First-principles data

r2SCAN+D3(BJ) gives a sheet of TiCl2 in R3m (4 layers) a cleavage energy E_cl of 0.34 J/m2.
MACE-MPA-0 (machine-learned potential) gives orthorhombic ZrTi2Co2Si3 in Cmcm a bulk elastic modulus of 167 GPa.
HSE06 hybrid DFT predicts that orthorhombic Cd2ZnSeTe2(100) in Cmc2_1 (13.2 Å thick layer) has a ⟨d_NN⟩ of 2.617 Å, a distance between the top and bottom atomic planes of the slab of 11.33 Å and a shortest interatomic distance d_min of 2.514 Å.
DFT-LDA predicts that tetragonal Na4InBr5 in I4/m (remark: doubtful: it includes the strain energy of another functional's geometry) has a ΔE_f of -1.63 eV per atom.
DFT-LDA gives a neutral Al vacancy in orthorhombic In3Al2N5 in Imm2 (30-site supercell) a net spin magnetisation per cell of 3 Bohr magnetons and a maximum site-projected spin moment of 0.633 Bohr magnetons.
rVV10 gives a neutral native Se interstitial in monoclinic Hf2S3Se in Pm (24-atom supercell, elemental reference states) a formation energy E_f of 2.09 eV.
SOGGA gives monoclinic KRhSeS in C2/m an average volume per atom of 20.9 A^3/atom.
DFT (PBEsol) gives Hg substituting for Ga in CdGaNO in Pca21 (1 in 8) a ΔE_sub of 5.02 eV.